When Zn₂(BO₃)(OH) (space group P2₁, no. 4) is calculated with r²SCAN, the elastic constant C46 is 24.9 GPa. We ran r²SCAN on Mg4Ni2In3 (space group C2/m) and found that its elastic constant C11 is 98.7 GPa, its elastic constant C12 is 47.4 GPa, its elastic constant C13 is 35.8 GPa, its elastic constant C22 is 131 GPa, its elastic constant C23 is 55.1 GPa and its elastic constant C33 is 97.3 GPa. We ran r2SCAN+rVV10 on gallium(II) selenide (space group C2/m, no. 12) and found that its elastic constant C11 is 35.6 GPa, its elastic constant C12 is 21.0 GPa, its elastic constant C13 is 15.9 GPa, its elastic constant C22 is 102 GPa, its elastic constant C23 is 12.6 GPa and its elastic constant C33 is 76.2 GPa. When SrCo₄In₂Ge₄ (space group I4̄2m, no. 121) is calculated with r²SCAN, the elastic constant C11 is 228 GPa, the elastic constant C12 is 42.6 GPa, the elastic constant C13 is 81.5 GPa, the elastic constant C33 is 212 GPa, the elastic constant C44 is 89.4 GPa and the elastic constant C66 is 68.1 GPa.